aqueous-phase Si–N bond scission by F⁻/NH₄⁺ in the SiN_x model cluster Si(NH₂)F₂-NHSiH₃, 3 additional explicit water molecules, 1 M preassociated etchant, associative pathway by PBE0-D3(BJ)/SMD//B3LYP-D4 (remark: this method missed its lab check; the change with temperature is unreliable; probably overstates the barrier, as another protonated group would leave first; ωB97M-V's Si-N barriers are far below those from measured etch rates) -> log10(k_Eyring/s⁻¹) per bond at 80 °C with 1 mol/L pre-associated etchant 7.0
reaction H2* → 2 H* on Si-terminated IrSi(011) (axes b < a < c) precovered with 15.3 Si per nm², slab area 1.57 × 10⁻¹⁴ cm² per cell by harmonic transition-state theory on r²SCAN+rVV10//rev-vdW-DF2 (remark: the same calculation in rev-vdW-DF2 missed its lab check on clean surfaces' barriers; a stray imaginary mode, so a lower structure may lie near; the layer is metastable) -> base-10 logarithm of the forward reaction rate constant in s⁻¹ at 200 °C 3.6, base-10 logarithm of the forward reaction rate constant in s⁻¹ at 300 °C 4.6, base-10 logarithm of the forward reaction rate constant in s⁻¹ at 400 °C 5.2